Formula	System	Method	Remark	Energy of the substitutional Ru above the most stable state of Ru there [eV]	Energy of the pair of substitutional Ru and a vacancy on Cu sites above the most stable state of Ru there [eV]
lateral Ru diffusion within the coincidence-lattice interface of Cu(111) on Ti-terminated TiN(111)	surface cell ratio 4:3, misorientation 30°, ε1 = -2.4% and ε2 = -2.4% in TiN	DFT (PBEsol)	the same calculation in r2SCAN missed its lab check; an idealized interface	0.00	1.04